First-principles data

| Formula | Case | Theory | Mean net Bader charge of Al [e] | Mean net Bader charge of Zr [e] | Mean net Bader charge of N [e] |
|---|---|---|---|---|---|
| AlN, layered hexagonal, buckling suppressed by constraint, Zr dopant on 6.25% and compensating V_cation on 2.08% of cation sites | clamped to the wurtzite phase's (0001) plane at 0% biaxial strain, one quasi-random Al44Zr3N48 cell | r2SCAN+rVV10 | 2.52 | 2.31 | -2.46 |